With r2SCAN, we obtain for In3Ga2AlP6 (space group P-4m2) a density ρ of 4.206 g/cm³, an average nearest-neighbor distance ⟨dNN⟩ of 2.426 Å, an a-axis length of 4.009 Å, a c lattice constant of 17.12 Å and an average of the 4 shortest interatomic distances from the P site of 2.462 Å.

With HSE06, we obtain for NaAgFeBr4 (space group P2/m) a density ρ of 4.238 g/cm³, an average nearest-neighbor distance ⟨dNN⟩ of 2.721 Å, an a-axis length of 7.060 Å, a lattice parameter b of 4.013 Å, a c lattice constant of 7.300 Å and a lattice parameter β (conventional cell) of 106.4 degrees.

With r2SCAN, we obtain for MgCd2Se3 (space group P-3m1) a density ρ of 6.047 g/cm³, an average nearest-neighbor distance ⟨dNN⟩ of 2.798 Å, an a-axis length of 3.976 Å, a c lattice constant of 9.748 Å and an average of the 6 shortest interatomic distances from the Se site of 2.813 Å.

Calculations on orthorhombic Nb2Pd2LiAg (space group Amm2) with r2SCAN yield a density ρ of 8.892 g/cm³, an average nearest-neighbor distance ⟨dNN⟩ of 2.707 Å, an a-axis length of 4.662 Å, a lattice parameter b of 4.668 Å, a c lattice constant of 8.813 Å and an average of the 10 shortest interatomic distances from the Nb site of 2.805 Å.

Calculations on FeCo4Pd (space group P2/m) with r2SCAN yield a density ρ of 9.333 g/cm³, an average nearest-neighbor distance ⟨dNN⟩ of 2.480 Å, an a-axis length of 4.417 Å, a lattice parameter b of 2.575 Å, a c lattice constant of 6.227 Å and a lattice parameter β (conventional cell) of 90.59 degrees.

Calculations on monoclinic Na4AgF4Br (space group Cm) with r2SCAN yield a density ρ of 3.724 g/cm³, an average nearest-neighbor distance ⟨dNN⟩ of 2.256 Å, an a-axis length of 10.91 Å, a lattice parameter b of 5.229 Å, a c lattice constant of 7.552 Å and a lattice parameter β (conventional cell) of 132.6 degrees.

Calculations on tetragonal PdAu2InSb2 (space group P-4m2) with r2SCAN yield a density ρ of 10.31 g/cm³, an average nearest-neighbor distance ⟨dNN⟩ of 2.822 Å, an a-axis length of 4.673 Å, a c lattice constant of 6.333 Å and an average of the 4 shortest interatomic distances from the Pd site of 2.824 Å.

Calculations on rhombohedral K4CdBi2 (space group R-3m) with PBEsol yield a density ρ of 3.562 g/cm³, an average nearest-neighbor distance ⟨dNN⟩ of 3.233 Å, an a-axis length of 6.083 Å, a c lattice constant of 29.98 Å and a first-shell ⟨d⟩ at the Bi site of 2.725 Å.

With r2SCAN, we obtain for orthorhombic ZnHg4SSe4 (space group Imm2) a density ρ of 7.390 g/cm³, an average nearest-neighbor distance ⟨dNN⟩ of 2.586 Å, an a-axis length of 4.223 Å, a lattice parameter b of 4.250 Å, a c lattice constant of 30.44 Å and an average of the 4 shortest interatomic distances from the Hg site of 2.654 Å.

Calculations on hexagonal ScZrCu2Ga2 (space group P-6m2) with r2SCAN yield a density ρ of 6.750 g/cm³, an average nearest-neighbor distance ⟨dNN⟩ of 2.574 Å, an a-axis length of 4.197 Å, a c lattice constant of 6.493 Å and an average of the 14 shortest interatomic distances from the Sc site of 2.995 Å.

With r2SCAN, we obtain for rhombohedral Ti2B (space group R3m) a density ρ of 4.448 g/cm³, an average nearest-neighbor distance ⟨dNN⟩ of 2.302 Å, an a-axis length of 2.988 Å, a c lattice constant of 30.87 Å and a first-shell ⟨d⟩ at the Ti site of 2.747 Å.

With r2SCAN, we obtain for HfGe2Si3N8 (space group R-3m) a density ρ of 6.368 g/cm³, an average nearest-neighbor distance ⟨dNN⟩ of 1.899 Å, an a-axis length of 5.727 Å, a c lattice constant of 14.32 Å and an average of the 6 shortest interatomic distances from the Hf site of 2.092 Å.

With r2SCAN, we obtain for Ag2CuZn (space group C2/m) a density ρ of 9.479 g/cm³, an average nearest-neighbor distance ⟨dNN⟩ of 2.729 Å, an a-axis length of 9.003 Å, a lattice parameter b of 2.844 Å, a c lattice constant of 4.809 Å and a lattice parameter β (conventional cell) of 101.2 degrees.

With HSE06, we obtain for rhombohedral Y2OSeF2 (space group R-3m) a density ρ of 5.530 g/cm³, an average nearest-neighbor distance ⟨dNN⟩ of 2.375 Å, an a-axis length of 3.900 Å, a c lattice constant of 42.51 Å and a first-shell ⟨d⟩ at the Y site of 2.341 Å.

Calculations on cubic BaSrFeTaO6 (space group F-43m) with HSE06 (remark: not the ground state) yield a density ρ of 7.171 g/cm³, an average nearest-neighbor distance ⟨dNN⟩ of 2.158 Å, an a-axis length of 8.024 Å, a mean separation ⟨d⟩ between barium and its 12 closest neighbors of 2.837 Å and a mean separation ⟨d⟩ between strontium and its 12 closest neighbors of 2.837 Å.

Calculations on LiSi2Sb3 (space group Imm2) with r2SCAN yield a density ρ of 4.245 g/cm³, an average nearest-neighbor distance ⟨dNN⟩ of 2.578 Å, an a-axis length of 4.193 Å, a lattice parameter b of 12.81 Å, a c lattice constant of 6.242 Å and an average of the 4 shortest interatomic distances from the Sb site of 2.630 Å.